When a ZrNBr/In2Se3-tet van der Waals heterostructure is calculated with r²SCAN+rVV10 with HSE06 band edges (remark: this method failed a lab check: barrier for holes), the hole barrier from the lower sheet into the upper is 1.52 eV.
When a MoSe₂/SnSb₂Te₄ van der Waals heterostructure is calculated with r²SCAN+rVV10 with HSE06 band edges (remark: this method failed a lab check: barrier for holes), the hole barrier from the lower sheet into the upper is 0.602 eV.
We ran r²SCAN+rVV10 with HSE06 band edges on an YOI/WS₂ van der Waals heterostructure (remark: this method failed a lab check: barrier for holes) and found that its hole barrier from the lower sheet into the upper is 0.993 eV.
We ran r²SCAN+rVV10 with HSE06 band edges on PbI2 on PdS2 (remark: this method failed a lab check: barrier for holes) and found that its hole barrier from the lower sheet into the upper is 0.608 eV.
We ran r²SCAN+rVV10 with HSE06 band edges on a ZrS₂/MoTeSe van der Waals heterostructure (remark: this method failed a lab check: barrier for holes) and found that its hole barrier from the lower sheet into the upper is 1.13 eV.
When a WSi₂N₄/ZrS₂ van der Waals heterostructure is calculated with r²SCAN+rVV10 with HSE06 band edges (remark: unreliable, as it has next to no gap; this method failed a lab check: barrier for holes), the hole barrier from the lower sheet into the upper is -1.34 eV.
We ran r²SCAN+rVV10 with HSE06 band edges on a PtTeSe/WTeSe van der Waals heterostructure (remark: this method failed a lab check: barrier for holes) and found that its hole barrier from the lower sheet into the upper is 0.177 eV.
When a HfSe₂/MoTe₂ van der Waals heterostructure is calculated with r²SCAN+rVV10 with HSE06 band edges (remark: this method failed a lab check: barrier for holes), the hole barrier from the lower sheet into the upper is 0.716 eV.